Calculated properties

otherwise clean InAs(110) surface, reaction C2H5* + H* → C2H6(g) (recombinative desorption) at two top atoms that face each other across a trough (In-C2H5 and As-H), 1.57 nm² cell | r²SCAN+rVV10 (remark: not checked against measurements) | reaction energy (to the separated products) -0.81 eV | reaction energy (to the adsorbed products, before desorption) -1.09 eV | desorption energy of the gaseous product 0.28 eV
Ge(001) surface with a 2×1 surface unit cell and H termination, reaction H* + H* → H2(g) (recombinative desorption) at facing atoms of two dimer rows (Ge-H and Ge-H), 2.56 nm² cell | RPBE//r²SCAN+rVV10 (remark: not checked against measurements) | reaction energy (to the separated products) 1.33 eV | reaction energy (to the adsorbed products, before desorption) 1.36 eV | desorption energy of the gaseous product -0.03 eV
N2* dissociation to 2 N* on CoAl(110) (Al/Co termination, 5.5 Al(CH3)/nm² precoverage), 0.91 nm² cell | r²SCAN+rVV10//rev-vdW-DF2 (remark: not checked against measurements; the slab's lower magnetic state isn't used) | reaction energy (each species adsorbed separately) -0.13 eV
the reaction SiCl2F2* → SiCl2F* + F* on Si/Ti-terminated Ti5Si3(0001) | r²SCAN+rVV10//rev-vdW-DF2 (remark: not checked against measurements; run without spin, with rev-vdW-DF2's change with spin added; the program warned about an electronic state) | reaction energy (each species adsorbed separately) -1.55 eV
the reaction Si3H8* → SiH3SiH2SiH2* + H* on Si-terminated NbSi2(10-12) precovered with 7.8 CH3O per nm², 1.53 nm² cell | rev-vdW-DF2 (remark: not checked against measurements; the surface itself rearranges; an adsorbed state may be short-lived; it may split as it lands; the layer rearranges into a higher form than its reference, and a lower one may exist) | reaction energy (each species adsorbed separately) 0.26 eV
the reaction Co(EtCp)2* → Co(EtCp)* + (EtCp)* on Co/Si-terminated CoSi2(110) | optB88-vdW//rev-vdW-DF2 (remark: this method puts whole depositions too far uphill) | reaction energy (each species adsorbed separately) -1.40 eV
Co(acac)3* decomposition to Co(CH3C(O)CHC(CH2)O)(acac)2* and H* over Co(0001), acac: acetylacetonate | rev-vdW-DF2 (remark: this method puts whole depositions too far uphill) | reaction energy (each species adsorbed separately) -0.24 eV
*Mo(CH2CHCHCH2)3 + *O → *Mo(CH2CHCHCH2)2 + *CH2CHCH(CH2)O on Mo(110) | rev-vdW-DF2 (remark: this method puts whole depositions too far uphill) | reaction energy (each species adsorbed separately) 1.43 eV
HCOOH* → COOH* + H* on Ir(211) precovered with 12.8 F/nm², 1.09 nm² cell | rev-vdW-DF2 (remark: not checked against measurements) | reaction energy (each species adsorbed separately) -0.03 eV
Si(111), with one H on each top Si atom, etch step (*Si)3Si• + XeF2(g) → (*Si)3SiF + XeF(g) (the dangling bond taking F from XeF2), 1.15 nm² cell | HSE06-D3(BJ)//r²SCAN+rVV10 (remark: not checked against measurements; other bonds change too) | reaction energy (from the separated reactants to the separated products) -3.27 eV | desorption energy of the gaseous product 2.77 eV
SiOCN glass (H atomic fraction 11%, model stoichiometry Si40O40N18C10H14), reaction Si-C + CH3OH → Si-OCH3 + H-C of one molecule with one Si-C bond, at one 1.91 Å bond picked for a low transition state, with the attacked Si bonded to 1 O and 3 C, and the leaving C to 4 Si at angles of 106°, 107° and 122° to the bond | PBE0-D3(BJ) on r²SCAN+rVV10 geometries (remark: the same calculation in r2SCAN+rVV10 missed its lab check on reaction energies; the glass is a bond-switching model) | reaction energy (from the free gas and the empty glass, negative if favourable) 0.21 eV
non-crystalline SiO2 bearing 4.1 surface OH groups per nm², reaction O-H* + O-Ti(C5H5)(NMe2)2* → (O)2Ti(C5H5)(NMe2)* + HNMe2 (later ligand exchange; following O-H* + TiCp(NMe2)3 → O-Ti(C5H5)(NMe2)2* + HNMe2; the grafted Ti is bonded to one O of the surface), 1.45 nm² cell | r²SCAN+rVV10 (remark: not checked against measurements; one patch of a glass that a learned potential made) | reaction energy (to the separated products) 0.06 eV | reaction energy (to the separated products, at the best site found) -0.03 eV | reaction energy (to the adsorbed products, before desorption) -0.43 eV | desorption energy of the gaseous product 0.49 eV